With DFT-r2SCAN, we obtain for monoclinic Y2GeSi [P2_1/m, No. 11] a nearest-neighbour Ge–Si distance of 2.59 Å and a nearest-neighbour Y–Si distance of 2.95 Å.
With DFT-r2SCAN, we obtain for monoclinic AgCoIO6 [C2, No. 5] a nearest-neighbour Co–O distance of 1.87 Å, a nearest-neighbour I–O distance of 1.88 Å and a nearest-neighbour Ag–O distance of 2.22 Å.
Calculations on tetragonal TaNb14Sb [P4/mmm, No. 123] with DFT-r2SCAN yield a NN Nb–Nb separation of 2.82 Å, a nearest-neighbour Ta–Nb distance of 2.86 Å and a nearest-neighbour Nb–Sb distance of 2.93 Å.
With DFT-r2SCAN, we obtain for orthorhombic MoPt2Cu [Pmmm, No. 47] a NN Pt–Pt separation of 2.69 Å and a nearest-neighbour Mo–Cu distance of 2.71 Å.
With DFT-r2SCAN, we obtain for monoclinic CoIr5 [C2/m, No. 12] a NN Ir–Ir separation of 2.66 Å and a nearest-neighbour Co–Ir distance of 2.67 Å.
With DFT-r2SCAN, we obtain for PbLuCuSeS2 [Cmcm] a nearest-neighbour Cu–S distance of 2.29 Å, a nearest-neighbour Cu–Se distance of 2.49 Å, a nearest-neighbour Lu–S distance of 2.70 Å and a nearest-neighbour Pb–S distance of 3.05 Å.
Calculations on orthorhombic Ba5Si6 [Cmmm, No. 65] with DFT-r2SCAN yield a NN Si–Si separation of 2.42 Å and a nearest-neighbour Ba–Si distance of 3.42 Å.
Calculations on cubic Mg2Pt6B [Fm-3m, No. 225] with DFT-r2SCAN yield a nearest-neighbour Pt–B distance of 2.08 Å and a nearest-neighbour Mg–Pt distance of 2.86 Å.
With DFT-r2SCAN, we obtain for monoclinic Eu2Os2Si2B [C2/m, No. 12] a nearest-neighbour Os–B distance of 1.97 Å, a nearest-neighbour Os–Si distance of 2.39 Å and a nearest-neighbour Eu–B distance of 2.80 Å.
With r²SCAN+U, we obtain for monoclinic Mg2MnWO6 [P2_1/c, No. 14] a nearest-neighbour W–O distance of 1.90 Å, a nearest-neighbour Mn–O distance of 2.03 Å and a nearest-neighbour Mg–O distance of 2.04 Å.
Calculations on C18H14Br4N2O6 [P-1] with r²SCAN+rVV10 yield a nearest-neighbour H–O distance of 0.97 Å, a nearest-neighbour H–N distance of 1.07 Å, a nearest-neighbour C–H distance of 1.08 Å, a nearest-neighbour C–O distance of 1.25 Å, a NN C–C separation of 1.38 Å and a nearest-neighbour C–Br distance of 1.89 Å.
Calculations on monoclinic Pr(SO4)(OH) [P2_1/c, No. 14] with DFT-r2SCAN yield a nearest-neighbour H–O distance of 0.97 Å, a nearest-neighbour S–O distance of 1.46 Å and a nearest-neighbour Pr–O distance of 2.42 Å.
Calculations on orthorhombic Sc11Ir4Ga9 [Cmmm, No. 65] with DFT-r2SCAN yield a nearest-neighbour Sc–Ir distance of 2.59 Å, a nearest-neighbour Ir–Ga distance of 2.73 Å and a nearest-neighbour Sc–Ga distance of 2.89 Å.
Calculations on orthorhombic K7Au5O2 [Immm, No. 71] with DFT-r2SCAN yield a nearest-neighbour Au–O distance of 2.01 Å, a nearest-neighbour K–O distance of 2.54 Å, a nearest-neighbour K–Au distance of 3.26 Å and a NN Au–Au separation of 3.36 Å.
With DFT-r2SCAN, we obtain for tetragonal FePd9Bi2 [P4/mmm, No. 123] a nearest-neighbour Fe–Pd distance of 2.71 Å, a NN Pd–Pd separation of 2.71 Å and a nearest-neighbour Pd–Bi distance of 2.85 Å.
Calculations on orthorhombic K2RhBr5 [Cmcm, No. 63] with r²SCAN+rVV10 yield a nearest-neighbour Rh–Br distance of 2.50 Å and a nearest-neighbour K–Br distance of 3.31 Å.
With DFT-r2SCAN, we obtain for triclinic Au8ZnAl2 [P-1, No. 2] a nearest-neighbour Au–Al distance of 2.55 Å and a nearest-neighbour Au–Zn distance of 2.70 Å.
With r²SCAN+U+rVV10, we obtain for rhombohedral CsK2VCl6 [R3, No. 146] a nearest-neighbour V–Cl distance of 2.41 Å, a nearest-neighbour K–Cl distance of 3.03 Å and a nearest-neighbour Cs–Cl distance of 3.27 Å.
With DFT-r2SCAN, we obtain for orthorhombic Mg3Ag2Zn3 [Pmmm, No. 47] a NN Zn–Zn separation of 2.72 Å, a nearest-neighbour Mg–Zn distance of 2.74 Å and a nearest-neighbour Mg–Ag distance of 2.76 Å.
With DFT-r2SCAN, we obtain for rhombohedral Rb2RhTe3O12 [R-3m, No. 166] a nearest-neighbour Te–O distance of 1.89 Å, a nearest-neighbour Rh–O distance of 1.97 Å and a nearest-neighbour Rb–O distance of 3.00 Å.
With DFT-r2SCAN, we obtain for trigonal Na2BeGeAs2 [P3m1, No. 156] a nearest-neighbour Be–As distance of 2.19 Å, a nearest-neighbour Ge–As distance of 2.51 Å and a nearest-neighbour Na–As distance of 3.06 Å.
With DFT-r2SCAN, we obtain for monoclinic Dy3Sc2S7 [C2/m, No. 12] a nearest-neighbour Sc–S distance of 2.54 Å and a nearest-neighbour Dy–S distance of 2.67 Å.
Calculations on triclinic CsCuMnBr6 [P1, No. 1] with r²SCAN+U+rVV10 yield a nearest-neighbour Cu–Br distance of 2.41 Å, a nearest-neighbour Mn–Br distance of 2.43 Å and a nearest-neighbour Cs–Br distance of 3.57 Å.
With r²SCAN+rVV10, we obtain for rhombohedral K4Ce3MnSe8 [R-3m, No. 166] a nearest-neighbour Mn–Se distance of 2.84 Å, a nearest-neighbour Ce–Se distance of 2.93 Å and a nearest-neighbour K–Se distance of 3.26 Å.
Calculations on tetragonal Ag15Nb2V3S20 [P-42m, No. 111] with r²SCAN+rVV10 yield a nearest-neighbour V–S distance of 2.24 Å, a nearest-neighbour Nb–S distance of 2.34 Å and a nearest-neighbour Ag–S distance of 2.48 Å.
Calculations on trigonal BaMgPt2Si2 [P-3m1, No. 164] with DFT-r2SCAN yield a nearest-neighbour Pt–Si distance of 2.47 Å, a nearest-neighbour Mg–Pt distance of 2.79 Å and a nearest-neighbour Ba–Si distance of 3.51 Å.
Calculations on monoclinic Pt6Si5 [P2_1/m, No. 11] with DFT-r2SCAN yield a nearest-neighbour Pt–Si distance of 2.34 Å.
Calculations on SrCuSi3 [I4mm] with DFT-r2SCAN yield a nearest-neighbour Cu–Si distance of 2.42 Å and a nearest-neighbour Sr–Si distance of 3.22 Å.
With r²SCAN+rVV10, we obtain for triclinic CuC3N3H4Cl [P-1, No. 2] a nearest-neighbour C–H distance of 1.08 Å, a nearest-neighbour C–N distance of 1.31 Å, a nearest-neighbour Cu–N distance of 1.96 Å and a nearest-neighbour Cu–Cl distance of 2.36 Å.
With r²SCAN+rVV10, we obtain for FrAg2Br3 [Cmcm] a nearest-neighbour Ag–Br distance of 2.65 Å and a nearest-neighbour Fr–Br distance of 3.71 Å.
With DFT-r2SCAN, we obtain for orthorhombic Na4TaN3 [Ibca, No. 73] a nearest-neighbour Ta–N distance of 1.92 Å and a nearest-neighbour Na–N distance of 2.35 Å.
With DFT-r2SCAN, we obtain for cubic La3Co4Sn4 [I-43m, No. 217] a nearest-neighbour Co–Sn distance of 2.52 Å and a nearest-neighbour La–Sn distance of 3.25 Å.